First-principles data

r2SCAN with the coupling to phonons run on tetragonal ditantalum silicide (Ta₂Si) [I4/mcm] finished: electronic specific heat coefficient γ calculated with r2SCAN = 4.67 mJ/(mol K²)
r2SCAN with the coupling to phonons run on orthorhombic ScZr₂N₃ [Immm] finished: electronic specific heat coefficient γ calculated with r2SCAN = 5.38 mJ/(mol K²)
r2SCAN with the coupling to phonons run on Y4ThAs5 [Immm] finished: electronic specific heat coefficient γ calculated with r2SCAN = 5.61 mJ/(mol K²)
r2SCAN with the coupling to phonons run on rhombohedral YZrN₂ [R3̄m] finished: electronic specific heat coefficient γ calculated with r2SCAN = 3.20 mJ/(mol K²)